Computed values

DD-PBE0 run on N on O's site in amorphous InGaZnO4 (cooled at 3 K/ps), at an O site originally bonded to In at 2.06 Å, In at 2.09 Å, In at 2.10 Å (remark: a learned potential made the glass; not checked against measurements, and a related check on crystals missed; one site in one model) finished: energy change on filling the oxygen vacancy from ½N2 (charge 0 before and -1 after, Fermi level at the conduction band edge, negative if favourable) = 0.47 eV, energy change on filling the oxygen vacancy from ½N2 (charge +2 before and -1 after, Fermi level at the conduction band edge, negative if favourable) = -1.15 eV